DFT results

crystal & space group & case & functional & remark & result \\
\hline
β-Si$_3$N$_4$(0001) functionalized with 6.0 Cl/nm² and 6.0 NH/nm² & - & recoil ejection of N from the surface, nitrogen at a depth of 1.73 Å from the slab's highest atom, attached through 3 N–Si bonds, recoiling perpendicularly outward, 0 K, 1.50 nm² cell & r²SCAN & not checked against measurements & energy cost of removing a neutral nitrogen atom with all atomic positions fixed 10.95 eV \\
galena (PbS) & Fm-3m & Ir on Pb's site & r²SCAN+rVV10 with HSE06 band edges & this method missed its lab check on levels & ZPL for capture of a valence-band hole (initial charge state -3) 0.60 eV; relaxation energy for hole capture in charge state -3 0.47 eV; mean phonon energy of the q → q + 1 hole-capture transition with q = -3 14 meV; ΔE$_b$ (classical, nonradiative hole capture, q = -3) 0.01 eV \\
interstitial O near the interface of Si2N2O on Si(001) & - & 1.8 Å into the Si from interface 2, bonded to 2 Si at charge 0, bonded to 2 Si at charge -2 & HSE & one site in one model; a metastable level; this method missed its lab check & Fermi energy relative to the Si VBM at which charge states -1 and -2 are equally stable 0.66 eV; CTL (-1/-2) depth below the Si CBM 0.47 eV; thermodynamic transition level ε(-1/-2) relative to the valence band maximum of amorphous Si$_2$N$_2$O 2.45 eV; (-1/-2) charge transition level below the CBM of amorphous Si$_2$N$_2$O 2.56 eV \\
GaN(0001) with θ(Cl) = 3/4 ML, 1 ML being one per top Ga & - & one impact of a neutral 15 eV Ar atom, polar angle 0°, aim offset 0.1 Å from the middle of the largest open gap between the top atoms, incoming line 0.89 Å from Ga (0.1 Å below top) and 0.96 Å from N (0.7 Å below top), 0 K substrate, depths below the host's highest atom, negative above it & r²SCAN molecular dynamics & one trajectory, not a mean & slab kinetic energy at 1.3 fs 0.00 eV; slab kinetic energy at 8.9 fs 0.00 eV; slab kinetic energy at 16.6 fs 0.01 eV; slab kinetic energy at 24.7 fs 0.14 eV; slab kinetic energy at 33.5 fs 0.99 eV; slab kinetic energy at 43.6 fs 2.60 eV \\